Calculated properties

[HSE06] chalcopyrite AgGaS2 (space group I-42d, No. 122), (100) in-plane biaxial strain of +1.6%: unit cell dimension c = 10.62 Å, crystal density = 4.571 g/cm3, mean nearest-neighbor separation = 2.365 Å, shortest Ag–neighbor distance in the first coordination shell = 2.573 Å, longest Ag–X distance (X = first-shell neighbor) = 2.579 Å, relative change in the (100) interplanar spacing = -1.999 % [measured: unstrained AgGaS2 (chalcopyrite, I-42d): a = 5.754, c = 10.3 Å, density 4.72 g/cm³ (X-ray)]
[r2SCAN] La3YIn4 (space group P4/mmm), +4.5% uniaxial strain along [100]: unit cell dimension c = 15.47 Å, crystal density = 6.703 g/cm3, mean nearest-neighbor separation = 3.362 Å, shortest In–neighbor distance in the first coordination shell = 3.262 Å, longest In–X distance (X = first-shell neighbor) = 4.056 Å, average transverse strain = -2.052 %
[r2SCAN] ordered In0.5Ga0.5Sb (space group P4/mmm, No. 123), ε_[110] = +2%, uniaxial (remark: doubtful: the k-mesh, or the interpolation on it, may be too coarse): unit cell dimension c = 5.940 Å, mean nearest-neighbor separation = 2.946 Å, shortest Sb–neighbor distance in the first coordination shell = 2.946 Å, average transverse strain = -0.380 %
[r2SCAN] Nb2GaC MAX phase (space group P63/mmc), +1.6% uniaxial strain along [11-20]: unit cell dimension c = 13.46 Å, crystal density = 7.635 g/cm3, mean nearest-neighbor separation = 2.340 Å, shortest C–neighbor distance in the first coordination shell = 2.179 Å, longest C–X distance (X = first-shell neighbor) = 2.196 Å, average transverse strain = -0.432 % [measured: unstrained Nb2GaC (P63/mmc): a = 3.13, c = 13.56 Å, density 7.73 g/cm³ (theoretical density from lattice parameters)]